Calculated properties

the aqueous conversion of [SiO(C2H5O2)(OH)2]⁻ (tetrahedral, singlet, ligand bound by 1 alcohol O, protonated at alcohol O) to [Si(C2H4O2)(OH)3]⁻ (trigonal bipyramidal, singlet, ligand bound by 2 alcohol O), balanced by liquid water; ligand, in any protonation state: ethylene glycol; LC-ωPBE-D3(BJ)/SMD//B3LYP-D4 with no outer waters (remark: not checked against measurements); standard Gibbs energy change at 25 °C -2.1 kJ/mol
conversion of Ti(N(CH3)2) to Ti plus N(CH3)2 (all adsorbed) on an Al3Ti(110) slab terminated by Al atoms; harmonic transition-state theory on r²SCAN+rVV10//rev-vdW-DF2 (remark: the same calculation in rev-vdW-DF2 missed its lab check on barriers; the program warned about an electronic state); log10 of the forward rate constant in s⁻¹ (200 °C) 2.8; log10 of the forward rate constant in s⁻¹ (300 °C) 4.5; log10 of the forward rate constant in s⁻¹ (400 °C) 5.8; log10 of the backward rate constant in s⁻¹ (300 °C, per site at unit coverages) 9.1
In on Si's site in free-standing monolayer MoSi2N4; rev-vdW-DF2 (remark: an unsure charge correction; such values missed their lab check); transition level above valence band (-1/-2) 2.36 eV; transition level below conduction band (-1/-2) -0.59 eV; transition level relative to the vacuum level (-1/-2) -3.22 eV
reaction Ir(acac)* + O* → Ir* + CH3C(O)2CHC(CH3)O* on Ir(211), acac: acetylacetonate; rev-vdW-DF2 (remark: this method missed its lab check; the barrier may be too low, as DFT didn't follow the whole path; only an estimate, as no saddle converged); activation barrier from the separately adsorbed reactants 1.60 eV
gas-phase silylation reaction Al(CH3)2Cl + SiH4 → Al(SiH3)(CH3)2 + HCl; CCSD(T)//ωB97X-D3(BJ) (remark: not checked against measurements); activation enthalpy at 298 K (from separated reactants, singlet path) 174.6 kJ/mol
monoclinic gallia, tungsten on the gallium site, octahedral Ga site, +3 charge state, free-carrier scattering neglected, directionally averaged; HSE06 (partly with r²SCAN force constants) + T-matrix and Boltzmann transport (remark: the same calculation in r2SCAN missed its lab check on dopants that give free carriers; the defect's scattering is probably a little low; the change in the bonds probably reaches beyond the atoms calculated); lattice thermal conductivity at 300 K (1e17 defects/cm³) 16.2 W/(m K); lattice thermal conductivity at 300 K (1e18 defects/cm³) 16.0 W/(m K); lattice thermal conductivity at 300 K (1e19 defects/cm³) 14.6 W/(m K); lattice thermal conductivity at 300 K (1e20 defects/cm³) 9.56 W/(m K); lattice thermal conductivity at 300 K (1e21 defects/cm³) 4.16 W/(m K)
LaAu2Si2 (#139), DFT-r2SCAN optimised crystal structure; LAK + Boltzmann transport with a constant relaxation time (remark: the same calculation in r2SCAN missed its lab check on Hall coefficients for a constant mean free path); ordinary weak-field Hall coefficient at 295 K (negative if electron-like) (field along a) 2.84 ×10⁻¹⁰ m³/C; ordinary weak-field Hall coefficient at 295 K (negative if electron-like) (field along c) 0.405 ×10⁻¹⁰ m³/C; ordinary weak-field Hall coefficient at 295 K (negative if electron-like) (averaged over directions) 2.03 ×10⁻¹⁰ m³/C
silicon (100)-(2×1) with a single hydrogen on each dimer atom, etch step (*Si)2SiCl2 + HCl(g) → (*Si)SiCl3 + *SiH (HCl breaking the Si-Si back bond; once the site has reacted with 1 HCl), periodic surface cell, 1.18 nm² in area; rev-vdW-DF2//r²SCAN+rVV10 (remark: not checked against measurements); adsorption energy before reaction (negative if bound) -0.18 eV; reaction energy (from the separated reactants to the product, at the best site found) -0.53 eV
gas-phase dissociation Si(iPr)Cl2 → Si(iPr)Cl + Cl; r²SCAN-D4//ωB97X-D3(BJ) (remark: not checked against measurements); bond dissociation energy at 0 K 3.74 eV
Si vacancy on Si-terminated A15 Mo3Si(110), bulk-terminated, minimum-surface-energy termination; RPBE (remark: not checked against measurements; uses lower magnetic states in which it wasn't relaxed); effective formation energy (against the bulk, stoichiometric crystal at 300 °C) 1.65 eV
*CFO → *CO + *F over Mo(110); r²SCAN+rVV10//rev-vdW-DF2 (remark: not checked against measurements); reaction energy (each species adsorbed separately) -1.40 eV
YRh2Si2 (I4/mmm); RPBE (remark: not checked against measurements); squared Drude plasma energy (along a) 12.6 eV²; squared Drude plasma energy (along c) 25.6 eV²